HSE06 hybrid DFT predicts that BaSi(PO4)2 [C2/m] (remark: with a line 80% as strong at 1092 cm⁻¹) has a position of the strongest Raman peak above 50 cm⁻¹ (HSE06) of 400 cm⁻¹.